| crystal | space group | system | theory | remark | isotropic ¹⁹⁹Hg hyperfine coupling a [MHz] | axial ¹⁹⁹Hg hyperfine coupling b (A∥ = a + 2b) [MHz] |
|---|---|---|---|---|---|---|
| wurtzite GaN | P63mc | Hg on Ga's site, charge +1, spin 1, about Cs symmetry, nucleus: Hg with 4 N at 2.12 to 2.29 Å, part of the defect, 2.28 Å from the atom with the most spin | r2SCAN on HSE06 geometries | the isotropic part lacks core polarization | -943 | -29.6 |
| β-Si3N4 | P63/m | Hg on Si's site, charge 0, spin 1, about Cs symmetry, nucleus: Hg with 4 N at 2.04 to 2.16 Å, part of the defect, 2.16 Å from the atom with the most spin | PBEsol on HSE06 geometries | the isotropic part lacks core polarization | -202 | 36.5 |
| alpha-Al2O3 | R-3c | Hg_Al defect, charge +1, spin 1, about C3 symmetry, nucleus: Hg with 6 O at 2.06 to 2.17 Å, part of the defect and with the most spin | r2SCAN on HSE06 geometries | the isotropic part lacks core polarization | -1104 | -10.7 |